Relaxed structures from a DFT study of interstitial O near the interface of SiO2 on Si(001) (model 2)

They can include metastable forms and reference structures, such as a clean host or a free molecule. Learned potentials proposed many of the starting structures, and made any amorphous part.

A periodic cell (H6O85Si167), relaxed in r2SCAN:
258
Lattice="12.1738 0 0 0 12.1738 0 0.0833 -0.0539 29.9199" pbc="T T T"
H 12.107 8.172 0.056
Si 9.054 6.946 0.209
Si 7.021 10.745 0.538
Si 4.088 5.235 0.662
O 7.834 7.93 0.655
Si 0.916 0.408 0.825
O 8.584 5.573 0.927
O 3.826 6.784 1.049
H 3.509 1.225 1.106
Si 10.046 3.006 1.094
Si 11.147 7.751 1.091
O 2.024 11.417 1.138
Si 4.894 1.752 1.214
Si 0.01 4.093 1.219
Si 10.893 11.642 1.263
Si 7.297 8.836 1.933
O 2.961 9.089 1.878
Si 6.128 0.046 2.208
Si 8.713 4.585 2.229
Si 1.112 2.331 2.303
Si 4.716 3.749 2.368
Si 3.514 7.638 2.406
Si 2.491 10.554 2.448
Si 9.897 1.146 2.481
Si 12.032 6.061 2.463
Si 10.971 9.649 2.463
Si 6.717 4.263 3.532
Si 5.563 7.988 3.495
Si 7.905 0.655 3.633
Si 9.008 9.179 3.617
Si 4.331 11.486 3.607
Si 2.937 2.996 3.679
Si 1.772 6.667 3.702
Si 10.25 5.451 3.819
Si 0.614 10.214 3.823
Si 11.621 1.807 3.875
Si 6.103 6.116 4.892
Si 3.653 1.151 4.97
Si 7.282 2.469 4.989
Si 2.366 4.828 5.048
Si 9.611 7.341 5.042
Si 4.911 9.699 5.006
Si 8.464 10.984 5.012
Si 0.021 12.097 5.122
Si 10.944 3.648 5.158
Si 1.193 8.419 5.163
Si 5.46 1.816 6.346
Si 4.264 5.467 6.305
Si 1.866 0.553 6.409
Si 9.084 3.024 6.425
Si 7.828 6.693 6.402
Si 11.472 7.877 6.428
Si 3.074 9.081 6.394
Si 6.674 10.345 6.396
Si 10.308 11.53 6.396
Si 0.591 4.26 6.483
Si 6.064 -0.006 7.731
Si 4.849 3.643 7.713
Si 3.647 7.259 7.739
Si 9.714 1.181 7.757
Si 1.222 2.385 7.766
Si 8.468 4.862 7.764
Si 12.111 6.078 7.812
Si 7.248 8.52 7.766
Si 10.904 9.718 7.773
Si 2.447 10.906 7.76
Si 7.894 0.562 9.098
Si 11.559 1.766 9.118
Si 3.034 3.022 9.116
Si 6.653 4.233 9.122
Si 1.8 6.704 9.116
Si 5.429 7.904 9.125
Si 9.079 9.11 9.122
Si 0.586 10.323 9.104
Si 4.251 11.557 9.104
Si 10.29 5.447 9.152
Si 7.258 2.362 10.449
Si 3.629 1.179 10.487
Si 10.918 3.587 10.464
Si 2.404 4.862 10.452
Si 6.054 6.084 10.469
Si 9.693 7.303 10.484
Si 1.183 8.527 10.495
Si 4.822 9.746 10.475
Si 8.502 10.935 10.492
Si 12.167 12.118 10.511
Si 5.455 1.757 11.845
Si 9.085 2.929 11.796
Si 0.571 4.243 11.797
Si 4.228 5.471 11.815
Si 7.871 6.712 11.833
Si 11.509 7.926 11.849
Si 6.649 10.36 11.814
Si 1.827 0.544 11.886
Si 2.995 9.179 11.855
Si 10.342 11.493 11.88
Si 1.22 2.428 13.141
Si 4.864 3.619 13.138
Si 8.45 4.789 13.055
Si 12.072 6.062 13.139
Si 3.608 7.328 13.132
Si 9.695 1.129 13.222
Si 7.279 8.588 13.177
Si 10.94 9.699 13.328
Si 6.011 12.105 13.259
Si 2.401 10.918 13.369
Si 10.207 5.391 14.434
Si 1.744 6.724 14.411
Si 11.578 1.811 14.475
Si 3.07 2.998 14.486
Si 6.688 4.227 14.485
Si 5.444 7.947 14.475
Si 7.848 0.504 14.597
Si 9.046 9.175 14.654
Si 0.561 10.322 14.793
Si 4.26 11.47 14.762
Si 2.535 4.944 15.663
Si 6.222 6.154 15.742
Si 9.202 7.08 15.728
Si 7.385 2.438 15.833
Si 10.953 3.63 15.813
Si 12.138 0.141 16.023
Si 3.667 1.255 15.967
Si 1.208 8.356 16.041
Si 4.894 9.543 16.137
Si 8.477 10.979 16.161
O 7.725 6.628 16.343
Si 0.661 4.425 16.966
Si 4.181 5.996 17.026
O 10.239 7.233 16.97
Si 5.575 1.965 17.195
Si 9.33 2.596 17.185
Si 10.092 0.276 17.25
Si 3.251 8.219 17.314
Si 1.809 0.839 17.356
Si 11.792 7.287 17.441
Si 6.791 9.918 17.567
O 0.203 5.809 17.745
O 5.332 3.301 18.095
O 6.072 0.816 18.225
H 2.179 11.848 18.2
Si 1.495 2.92 18.513
O 9.099 3.343 18.651
Si 4.279 4.372 18.7
O 11.639 7.969 18.893
O 2.995 8.506 18.919
O 2.912 3.559 19.044
Si 6.036 11.585 19.014
O 10.13 10.105 19.06
Si 7.389 8.376 19.404
Si 10.546 11.636 19.388
O 6.359 7.101 19.518
O 8.956 7.881 19.548
O 4.535 11.401 19.61
Si 10.391 8.639 19.666
O 0.494 2.879 19.788
O 12.102 11.747 19.875
O 4.895 4.946 20.08
Si 8.908 3.164 20.253
O 7.059 11.66 20.272
O 7.92 1.92 20.527
Si 2.976 8.336 20.534
Si 5.43 6.362 20.647
H 7.111 9.199 20.602
O 9.647 12.122 20.65
O 2.357 0.054 20.826
O 10.329 2.825 20.937
Si 8.139 0.402 21.038
O 8.266 4.459 20.989
O 4.136 7.286 20.99
O 1.498 7.93 21.048
Si 3.684 11.295 20.977
O 11.011 8.799 21.148
Si 11.912 2.744 21.2
O 3.291 9.757 21.218
Si 0.783 12.128 21.21
O 0.203 1.329 21.83
O 11.707 6.443 21.845
Si 0.069 7.967 21.816
O 6.338 5.977 21.94
O 0.114 3.897 22.245
O 4.587 11.746 22.23
Si 7.362 4.769 22.313
O 0.685 10.982 22.322
H 7.966 0.28 22.487
O 6.6 3.402 22.755
Si 12.013 5.313 22.945
O 0.197 8.65 23.291
O 8.266 5.211 23.587
Si 0.077 10.238 23.606
O 1.168 5.785 23.712
Si 4.616 0.021 23.777
O 4.97 1.588 23.776
O 10.73 10.764 23.799
O 10.832 5.296 24.031
Si 6.13 2.643 24.107
O 3.162 11.928 24.434
Si 9.442 4.781 24.622
O 5.727 11.404 24.627
O 9.569 3.167 24.735
O 7.347 1.843 24.832
O 8.22 10.64 24.775
O 6.332 8.881 24.95
O 0.963 10.571 24.926
O 3.248 5.201 25.01
O 5.609 6.357 24.954
Si 9.739 11.097 25.034
O 5.523 3.752 25.101
Si 1.664 5.393 25.184
O 9.679 0.536 25.253
Si 6.74 10.392 25.35
Si 8.847 1.912 25.45
Si 4.754 5.097 25.503
Si 2.408 11.01 25.521
O 0.978 3.968 25.592
Si 6.053 7.604 25.88
O 3.314 9.721 25.889
O 9.207 5.448 26.082
O 1.294 6.604 26.2
O 10.317 10.173 26.227
O 2.92 2.486 26.56
O 7.384 7.242 26.723
O 0.461 1.547 26.81
Si 1.375 2.91 26.762
O 4.861 7.913 26.927
O 2.192 11.78 26.925
O 8.767 2.237 27.029
O 6.678 10.535 26.982
O 4.734 5.168 27.12
H 3.618 2.634 27.208
Si 8.279 6.019 27.277
Si 3.734 8.999 27.287
O 12.026 8.493 27.494
Si 1.1 7.423 27.587
Si 11.14 9.868 27.572
Si 0.912 0.234 27.681
O 7.306 4.812 27.772
O 2.432 8.292 27.929
O 12.027 11.199 27.851
O 5.431 2.917 28.082
O 1.109 3.693 28.135
Si 5.769 4.51 28.157
O 5.505 0.293 28.259
O 4.421 10.052 28.323
Si 5.835 10.866 28.356
O 9.279 0.147 28.491
Si 8.871 1.716 28.538
O 9.153 6.588 28.522
O 0.923 6.277 28.738
O 10.014 9.784 28.761
Si 5.86 1.672 29.042
O 1.252 0.759 29.179
O 7.453 1.814 29.303
Si 1.299 4.779 29.295
O 9.873 2.643 29.403
O 5.482 5.121 29.617
Si 9.39 11.088 29.579
O 2.873 4.692 29.738

A periodic cell (H6O85Si167, charge +1, net moment 1 μB), relaxed in r2SCAN:
258
Lattice="12.1738 0 0 0 12.1738 0 0.0833 -0.0539 29.9199" pbc="T T T"
H 12.114 8.167 0.063
Si 9.054 6.936 0.204
Si 7.016 10.739 0.529
Si 4.093 5.231 0.659
O 7.838 7.921 0.662
Si 0.915 0.401 0.822
O 8.587 5.563 0.928
H 3.508 1.218 1.111
Si 10.049 2.997 1.091
O 3.836 6.779 1.058
Si 11.146 7.741 1.088
O 2.02 11.408 1.147
Si 4.894 1.746 1.208
Si 0.012 4.084 1.212
Si 10.891 11.634 1.262
Si 7.295 8.833 1.927
O 2.955 9.08 1.893
Si 6.127 0.037 2.203
Si 8.714 4.576 2.227
Si 1.113 2.323 2.301
Si 4.718 3.741 2.364
Si 3.516 7.63 2.41
Si 9.895 1.136 2.482
Si 12.032 6.051 2.459
Si 10.965 9.638 2.461
Si 2.488 10.548 2.453
Si 6.717 4.255 3.53
Si 5.567 7.981 3.504
Si 7.903 0.646 3.634
Si 9.003 9.172 3.622
Si 4.335 11.48 3.61
Si 2.939 2.988 3.675
Si 1.766 6.653 3.705
Si 10.25 5.442 3.819
Si 0.603 10.207 3.828
Si 11.621 1.802 3.872
Si 6.105 6.106 4.892
Si 3.654 1.143 4.97
Si 7.282 2.461 4.988
Si 2.37 4.815 5.048
Si 9.61 7.33 5.038
Si 4.909 9.691 5.007
Si 8.46 10.977 5.015
Si 0.016 12.089 5.124
Si 10.947 3.64 5.159
Si 1.193 8.408 5.16
Si 5.46 1.812 6.347
Si 4.262 5.461 6.306
Si 1.866 0.551 6.407
Si 9.082 3.02 6.424
Si 7.824 6.688 6.406
Si 11.465 7.872 6.43
Si 3.069 9.076 6.397
Si 6.672 10.342 6.402
Si 10.305 11.526 6.401
Si 0.591 4.255 6.484
Si 6.061 -0.011 7.735
Si 4.852 3.638 7.712
Si 3.646 7.25 7.738
Si 9.713 1.178 7.759
Si 1.225 2.379 7.766
Si 8.472 4.857 7.763
Si 12.116 6.073 7.811
Si 7.246 8.513 7.767
Si 10.903 9.71 7.776
Si 2.442 10.898 7.761
Si 7.893 0.562 9.099
Si 11.56 1.766 9.116
Si 3.036 3.022 9.114
Si 6.65 4.233 9.121
Si 1.795 6.705 9.117
Si 5.42 7.904 9.127
Si 9.073 9.109 9.127
Si 0.584 10.322 9.108
Si 4.247 11.558 9.107
Si 10.285 5.448 9.151
Si 7.259 2.364 10.446
Si 2.405 4.86 10.449
Si 3.628 1.179 10.487
Si 10.923 3.587 10.46
Si 6.056 6.083 10.467
Si 9.694 7.299 10.486
Si 1.181 8.523 10.5
Si 4.817 9.741 10.48
Si 8.501 10.933 10.495
Si 12.167 12.118 10.511
Si 5.457 1.762 11.846
Si 9.084 2.934 11.793
Si 0.57 4.248 11.796
Si 4.222 5.475 11.814
Si 7.862 6.715 11.834
Si 6.646 10.364 11.815
Si 1.827 0.549 11.885
Si 11.504 7.933 11.852
Si 2.987 9.185 11.861
Si 10.343 11.497 11.879
Si 1.223 2.432 13.139
Si 4.868 3.626 13.133
Si 8.45 4.792 13.052
Si 12.072 6.065 13.138
Si 3.609 7.327 13.137
Si 9.699 1.133 13.219
Si 7.279 8.589 13.181
Si 10.938 9.703 13.331
Si 6.012 12.109 13.26
Si 2.398 10.925 13.372
Si 10.202 5.397 14.43
Si 1.735 6.734 14.415
Si 11.579 1.821 14.475
Si 3.069 3.007 14.487
Si 6.684 4.235 14.487
Si 5.439 7.959 14.478
Si 7.852 0.511 14.596
Si 9.045 9.186 14.657
Si 0.559 10.333 14.795
Si 4.262 11.477 14.762
Si 2.544 4.955 15.661
Si 6.223 6.162 15.744
Si 9.201 7.086 15.729
Si 7.39 2.445 15.83
Si 10.955 3.641 15.809
Si 12.137 0.15 16.025
Si 3.669 1.262 15.964
Si 1.207 8.367 16.044
Si 4.896 9.554 16.142
Si 8.477 10.987 16.166
O 7.724 6.635 16.339
Si 0.663 4.434 16.964
Si 4.18 6.009 17.029
O 10.242 7.233 16.964
Si 5.579 1.972 17.197
Si 9.331 2.605 17.189
Si 10.094 0.283 17.257
Si 3.252 8.231 17.317
Si 1.812 0.847 17.355
Si 11.792 7.296 17.442
Si 6.793 9.925 17.573
O 0.211 5.818 17.738
O 5.338 3.314 18.083
O 6.075 0.822 18.221
H 2.188 11.856 18.197
Si 1.499 2.926 18.514
O 9.097 3.357 18.647
Si 4.285 4.379 18.701
O 11.638 7.979 18.891
O 2.995 8.513 18.918
O 2.918 3.563 19.036
Si 6.036 11.593 19.018
O 10.127 10.111 19.058
Si 7.391 8.379 19.411
Si 10.547 11.638 19.396
O 6.358 7.108 19.518
O 8.957 7.885 19.543
O 4.534 11.409 19.607
Si 10.391 8.646 19.669
O 0.493 2.888 19.779
O 12.104 11.748 19.873
O 4.899 4.953 20.077
Si 8.907 3.172 20.252
O 7.062 11.666 20.271
O 7.921 1.925 20.516
Si 2.975 8.342 20.537
H 7.116 9.207 20.605
Si 5.431 6.368 20.651
O 9.647 12.127 20.654
O 2.357 0.058 20.82
O 10.33 2.83 20.927
Si 8.139 0.412 21.04
O 8.264 4.464 20.989
O 4.135 7.29 20.987
O 1.496 7.936 21.043
Si 3.685 11.302 20.977
O 11.012 8.805 21.148
Si 11.913 2.75 21.196
O 3.295 9.762 21.216
Si 0.785 12.131 21.21
O 0.205 1.335 21.821
O 11.707 6.448 21.844
Si 0.07 7.971 21.817
O 6.338 5.982 21.942
O 0.116 3.903 22.238
O 4.588 11.753 22.229
Si 7.362 4.772 22.316
O 0.687 10.988 22.322
H 7.963 0.294 22.489
O 6.598 3.405 22.754
Si 12.014 5.317 22.943
O 0.2 8.654 23.29
O 8.267 5.212 23.589
Si 0.078 10.242 23.607
O 1.17 5.785 23.711
Si 4.616 0.024 23.777
O 4.969 1.591 23.777
O 10.73 10.766 23.799
O 10.834 5.295 24.028
Si 6.13 2.644 24.108
O 3.162 11.927 24.433
Si 9.445 4.78 24.621
O 5.728 11.405 24.625
O 9.57 3.167 24.737
O 7.348 1.842 24.829
O 8.221 10.639 24.772
O 6.331 8.881 24.947
O 0.962 10.572 24.928
O 3.248 5.194 25.01
O 5.609 6.356 24.953
Si 9.74 11.096 25.033
O 5.527 3.751 25.106
Si 1.665 5.388 25.181
O 9.68 0.535 25.255
Si 6.74 10.391 25.344
Si 8.847 1.911 25.448
Si 4.755 5.096 25.502
Si 2.409 11.008 25.52
O 0.978 3.964 25.592
Si 6.054 7.603 25.877
O 3.314 9.717 25.888
O 9.212 5.448 26.081
O 1.295 6.598 26.201
O 10.316 10.172 26.228
O 2.92 2.467 26.557
O 7.385 7.243 26.721
O 0.459 1.543 26.814
Si 1.378 2.903 26.756
O 4.864 7.912 26.928
O 2.193 11.774 26.927
O 8.763 2.233 27.029
O 6.677 10.534 26.978
O 4.734 5.167 27.121
H 3.622 2.641 27.192
Si 8.28 6.019 27.272
Si 3.733 8.994 27.284
O 12.026 8.489 27.496
Si 1.101 7.419 27.584
Si 11.142 9.864 27.568
Si 0.912 0.228 27.679
O 7.308 4.812 27.772
O 2.433 8.286 27.93
O 12.026 11.195 27.857
O 5.434 2.916 28.082
O 1.122 3.687 28.134
Si 5.772 4.51 28.153
O 5.502 0.29 28.259
O 4.418 10.048 28.323
Si 5.829 10.863 28.345
O 9.279 0.141 28.493
Si 8.869 1.71 28.535
O 9.153 6.585 28.521
O 0.922 6.275 28.74
O 10.016 9.776 28.762
Si 5.861 1.669 29.035
O 1.252 0.752 29.181
O 7.453 1.805 29.307
Si 1.302 4.776 29.287
O 9.873 2.632 29.404
O 5.485 5.117 29.618
Si 9.389 11.079 29.573
O 2.872 4.693 29.748

A periodic cell (H6O85Si167), relaxed in r2SCAN:
258
Lattice="12.1738 0 0 0 12.1738 0 0.0833 -0.0539 29.9199" pbc="T T T"
H 12.104 8.178 0.055
Si 9.05 6.953 0.208
Si 7.018 10.751 0.538
Si 4.085 5.245 0.663
O 7.832 7.937 0.657
Si 0.917 0.413 0.814
O 8.58 5.579 0.925
H 3.509 1.234 1.104
Si 10.039 3.011 1.086
O 3.826 6.794 1.052
Si 11.143 7.759 1.091
O 2.024 11.425 1.14
Si 4.895 1.761 1.212
Si 12.175 4.1 1.22
Si 10.892 11.648 1.257
Si 7.294 8.846 1.934
O 2.957 9.101 1.882
Si 6.125 0.055 2.209
Si 8.709 4.593 2.227
Si 1.109 2.338 2.297
Si 4.714 3.758 2.366
Si 3.511 7.649 2.409
Si 9.895 1.153 2.476
Si 12.028 6.07 2.463
Si 10.969 9.659 2.462
Si 2.488 10.566 2.453
Si 6.713 4.278 3.532
Si 5.56 8.003 3.497
Si 7.902 0.668 3.632
Si 9.005 9.194 3.616
Si 4.328 11.5 3.61
Si 2.932 3.008 3.676
Si 1.767 6.68 3.703
Si 10.244 5.463 3.818
Si 0.609 10.229 3.826
Si 11.618 1.817 3.871
Si 6.1 6.133 4.892
Si 3.648 1.167 4.972
Si 7.278 2.483 4.989
Si 2.362 4.841 5.047
Si 9.607 7.356 5.04
Si 4.908 9.716 5.009
Si 8.46 11 5.013
Si 0.016 12.112 5.127
Si 10.939 3.66 5.155
Si 1.189 8.434 5.164
Si 5.455 1.836 6.348
Si 4.26 5.487 6.302
Si 1.862 0.57 6.414
Si 9.079 3.042 6.426
Si 7.826 6.713 6.403
Si 11.466 7.897 6.429
Si 3.069 9.099 6.396
Si 6.671 10.364 6.398
Si 10.299 11.552 6.401
Si 0.584 4.276 6.481
Si 6.06 0.014 7.733
Si 4.846 3.669 7.711
Si 3.644 7.279 7.739
Si 9.702 1.204 7.767
Si 1.213 2.404 7.768
Si 8.465 4.882 7.764
Si 12.106 6.097 7.81
Si 7.248 8.541 7.768
Si 10.897 9.74 7.775
Si 2.446 10.924 7.766
Si 7.881 0.587 9.111
Si 11.549 1.79 9.125
Si 3.028 3.056 9.108
Si 6.649 4.257 9.124
Si 1.793 6.729 9.113
Si 5.429 7.923 9.124
Si 9.074 9.137 9.129
Si 0.576 10.352 9.103
Si 4.253 11.575 9.111
Si 10.284 5.472 9.152
Si 3.626 1.214 10.47
Si 7.24 2.392 10.461
Si 10.909 3.616 10.469
Si 2.392 4.891 10.452
Si 6.052 6.107 10.474
Si 9.687 7.327 10.486
Si 1.172 8.555 10.487
Si 4.837 9.761 10.482
Si 8.503 10.963 10.506
Si 12.159 12.145 10.519
Si 9.076 2.953 11.799
Si 0.557 4.287 11.806
Si 4.219 5.497 11.812
Si 7.87 6.73 11.841
Si 11.499 7.961 11.849
Si 2.987 9.214 11.833
Si 6.665 10.368 11.839
Si 1.827 0.607 11.866
Si 5.428 1.79 11.855
Si 10.341 11.519 11.904
Si 8.431 4.804 13.063
Si 3.588 7.362 13.108
Si 9.705 1.172 13.236
Si 1.211 2.478 13.15
Si 4.814 3.648 13.159
Si 12.046 6.106 13.15
Si 7.314 8.595 13.215
Si 10.948 9.719 13.35
Si 2.429 10.988 13.314
Si 6.016 12.135 13.253
Si 10.179 5.418 14.447
Si 1.725 6.785 14.406
Si 5.42 7.976 14.44
Si 11.579 1.888 14.499
Si 3.013 3.079 14.542
Si 6.658 4.224 14.479
Si 7.855 0.52 14.587
Si 9.092 9.152 14.738
Si 0.613 10.417 14.727
Si 4.261 11.52 14.746
Si 2.419 5.03 15.746
Si 6.118 6.152 15.693
Si 7.376 2.436 15.835
Si 9.12 7.017 15.809
Si 10.937 3.696 15.864
Si 12.147 0.186 15.998
Si 3.652 1.3 15.965
Si 1.315 8.51 15.976
Si 4.915 9.587 16.102
Si 8.49 11 16.153
O 7.591 6.643 16.302
O 12.182 8.184 16.922
Si 4.138 6.041 17.031
Si 0.564 4.535 17.137
Si 10.105 0.277 17.23
Si 5.563 1.988 17.197
Si 9.32 2.593 17.187
O 9.954 6.839 17.192
Si 1.799 0.877 17.348
Si 3.302 8.285 17.308
Si 6.783 9.971 17.541
Si 11.368 7.18 17.902
O 5.363 3.371 18.034
O 0.069 5.82 18.09
H 2.17 11.898 18.208
O 5.998 0.871 18.29
Si 1.501 2.939 18.537
O 9.084 3.307 18.666
Si 4.292 4.4 18.678
O 3.033 8.559 18.916
O 10.413 9.979 18.855
O 2.948 3.551 19.005
Si 6.002 11.602 19.008
Si 10.616 11.528 19.301
Si 7.27 8.435 19.412
O 6.37 7.06 19.456
Si 10.405 8.503 19.535
O 4.513 11.349 19.609
O 8.84 8.078 19.7
O 12.14 11.768 19.841
O 0.605 2.853 19.883
O 4.9 4.933 20.078
Si 8.943 3.094 20.266
O 7.023 11.631 20.267
Si 3.028 8.326 20.523
O 8.01 1.817 20.559
Si 5.469 6.343 20.618
H 6.787 9.206 20.579
O 9.638 11.882 20.552
O 2.37 0.041 20.855
O 10.385 2.767 20.905
O 11.182 8.702 20.938
Si 8.189 0.276 21.012
O 8.302 4.381 21.013
O 4.204 7.299 20.974
O 1.566 7.819 20.999
Si 3.687 11.269 20.992
Si 11.95 2.696 21.246
Si 0.791 12.098 21.204
O 3.27 9.736 21.256
O 11.742 6.368 21.811
Si 0.135 7.882 21.757
O 0.202 1.271 21.875
O 6.389 5.96 21.902
O 4.612 11.724 22.229
O 0.098 3.831 22.328
Si 7.376 4.732 22.308
O 0.666 10.916 22.272
H 8.069 0.127 22.463
O 6.577 3.384 22.74
Si 12.014 5.279 22.964
O 0.185 8.592 23.22
O 8.258 5.173 23.598
Si 0.071 10.178 23.564
O 1.167 5.773 23.721
Si 4.619 0 23.776
O 4.966 1.569 23.788
O 10.725 10.703 23.78
O 10.82 5.317 24.034
Si 6.13 2.626 24.102
O 3.157 11.893 24.41
Si 9.444 4.764 24.629
O 5.728 11.393 24.639
O 9.598 3.151 24.73
O 7.365 1.835 24.806
O 8.221 10.621 24.774
O 5.601 6.35 24.944
O 0.969 10.504 24.878
O 3.25 5.173 25.008
O 6.329 8.871 24.954
Si 9.745 11.07 25.017
O 5.533 3.737 25.101
O 9.694 0.514 25.218
Si 1.669 5.384 25.192
Si 8.865 1.893 25.429
Si 6.742 10.38 25.355
Si 4.759 5.083 25.497
Si 2.397 10.973 25.493
O 0.975 3.965 25.607
Si 6.049 7.59 25.878
O 3.312 9.696 25.882
O 9.207 5.424 26.091
O 1.31 6.604 26.201
O 10.322 10.161 26.22
O 2.911 2.457 26.576
O 7.382 7.222 26.714
O 0.45 1.542 26.81
Si 1.37 2.901 26.771
O 4.863 7.901 26.932
O 2.163 11.755 26.886
O 8.778 2.213 27.009
O 6.684 10.528 26.987
O 4.74 5.163 27.114
H 3.616 2.649 27.204
Si 8.279 6.007 27.281
Si 3.735 8.989 27.286
O 12.027 8.489 27.491
Si 1.102 7.42 27.588
Si 11.136 9.861 27.57
Si 0.907 0.222 27.669
O 7.307 4.801 27.783
O 2.433 8.287 27.936
O 12.017 11.195 27.851
O 5.42 2.917 28.083
O 1.111 3.683 28.147
Si 5.767 4.507 28.159
O 5.498 0.29 28.256
O 4.419 10.05 28.315
Si 5.833 10.864 28.355
O 9.28 0.143 28.487
Si 8.872 1.711 28.526
O 9.149 6.59 28.521
O 0.914 6.273 28.734
O 10.007 9.779 28.758
Si 5.855 1.669 29.036
O 1.265 0.744 29.164
O 7.45 1.813 29.284
Si 1.294 4.779 29.298
O 9.867 2.644 29.394
O 5.475 5.129 29.614
Si 9.387 11.086 29.577
O 2.868 4.704 29.741
